First-principles data

* Zn(O2)Cl2 in P-1: r2SCAN+rVV10 electron band mass 14.00 mₑ